With scalar-relativistic r2SCAN, we obtain for a neutral Co atom interacting with a neutral Pt atom in vacuum (for the lowest-energy unrestricted determinant found) a net number of unpaired spins at a separation of 1.5 Å of 3, a net number of unpaired spins at a separation of 1.6 Å of 3, a net number of unpaired spins at a separation of 1.8 Å of 3 and a net number of unpaired spins at a separation of 2 Å of 3. With DFT (r2SCAN), we obtain for an interstitial Al in fluorinated silica glass (SiOF) containing 7% F (+2 charge state, Fermi level at the middle of the gap, averaged over supercells using the most stable site in each) (remark: not checked against measurements; the glass is a bond-switching model) an incorporation energy with respect to bulk Al of 3.18 eV and an incorporation energy relative to an isolated Al atom of -0.40 eV. With LAK on r2SCAN geometries, we obtain for an O atom (bonded to 2 In, 1 Ga and 1 Zn; 3.98 Å from the defect) at an O vacancy (charge +2; the missing O was bonded to 3 In and 1 Ga; nearest metals Ga at 2.1 Å, In at 2.4 Å, In at 2.4 Å, In at 2.6 Å and In at 3.1 Å) in amorphous InGaZnO4 of low density (5.53 g/cm³) (remark: such values missed their lab check; a learned potential made the glass) a nuclear quadrupole coupling constant C_Q of ¹⁷O of 2.39 MHz. Calculations on an O atom (bonded to 2 Ga and 1 Zn; 2.80 Å from the defect) at an O vacancy holding two H (charge 0; as two H on metals; the missing O was bonded to 1 Ga and 2 Zn; nearest metals Zn at 1.8 Å, Zn at 1.9 Å, Ga at 2.4 Å, Zn at 3.3 Å and Ga at 3.3 Å) in a-InGaZnO (In:Ga:Zn = 1:1:4) with DFT (r2SCAN) (remark: such values missed their lab check; a learned potential made the glass) yield a nuclear quadrupole coupling constant C_Q of ¹⁷O of 4.81 MHz and an asymmetry parameter η of the electric field gradient tensor of 0.57. Calculations on the reaction CCCC* → 2 C2* on Ni-terminated δ-Ni2Si(100) (axes b < a < c) with harmonic transition-state theory on r2SCAN+rVV10//rev-vdW-DF2 (remark: the same calculation in rev-vdW-DF2 missed its lab check on barriers) yield a log10 of the forward rate coefficient in s⁻¹ at 200 °C of 3.2, a log10 of the forward rate coefficient in s⁻¹ at 300 °C of 4.8, a log10 of the forward rate coefficient in s⁻¹ at 400 °C of 5.8 and a log10(k_rev/s⁻¹) at 300 °C, per site at unit coverages of 2.1. With ωB97M-V//ωB97X-D3(BJ), we obtain for the gas-phase electron-impact dissociative ionization e + C2HF → CF⁺ + CH + 2e (parent molecule: fluoroacetylene) a 0 K thermochemical threshold energy of 16.56 eV. With r2SCAN+rVV10, we obtain for the etch step Cl2(g) → Cl (on a further Si) + Cl (on a further Si), with the surface's Si-Si and Si-Si and Si-H parted (the first reaction of Cl2 near the Si-Si back bond of (*Si)2SiCl2; once the site has reacted with 1 HCl) on Si(111) covered by 1 ML H (one per top Si atom) (A = 1.15 nm² per surface cell) (remark: this method missed its lab check on barriers; another bond may react more easily) an activation energy from the adsorbed state of 0.64 eV, a transition state energy with respect to the separated reactants of 0.39 eV, a backward reaction barrier of 1.40 eV and an overall energy barrier (largest energy rise from any state to any later state) of 0.64 eV. Calculations on the reaction Ti(C6H6)2(g) + Al(C2H5)3(g) → TiAl(s) + 3/2 C6H6(g) + 9/2 C2H4(g) with ωB97M(2) with measured sublimation enthalpies and rev-vdW-DF2's formation energy of the solid (remark: the same calculation in ωB97M-V missed its lab check) yield a reaction enthalpy ΔH at T = 298 K of 2.06 eV.